BaLa2SnO6 (R3) by MACE-MPA-0 (machine-learned potential) -> modulus of rigidity (Hill average) 34.37 GPa, polycrystalline Young's modulus (Hill) 92.09 GPa, single-crystal elastic constant C11 178.9 GPa, single-crystal elastic constant C12 97.64 GPa, single-crystal elastic constant C13 61.06 GPa, single-crystal elastic constant C33 109.4 GPa